First-principles data

Compound	System	Functional	Remark	Result
As vacancy near the As-terminated GaAs(001)/Al2O3 interface	interface 1, upper (001) surface of GaAs, As-terminated, adjoining Al2O3: site 0.7 Å within GaAs, bonded to 2 Al + 2 Ga	HISS	one site in one model; the defect moves or rebonds away from this site; includes a wider rearrangement of the stack; the same calculation in HSE06 missed its lab check	defect transition level (+1/0) above E_V of GaAs 0.19 eV
missing O atom near the interface of a HfO2 film on GaAs(110)	0.8 Å into the amorphous HfO2 from interface 1, the upper (110) face of GaAs against HfO2, at a site bonded to 1 Ga + 2 Hf	DFT-HSE06	one site in one model; one charge is only metastable; this method missed its lab check	defect transition level (+1/0) above E_V of GaAs -0.28 eV; (+1/0) charge transition level below the CBM of GaAs 1.53 eV; (+1/0) charge transition level above the VBM of amorphous HfO2 3.20 eV; depth of the (+1/0) defect level below the conduction band edge of amorphous HfO2 2.35 eV